Simulation summary

Calculations on trigonal Ti2VC3 in P-3m1 with r2SCAN meta-GGA yield a net moment of 0.00 μB per atom.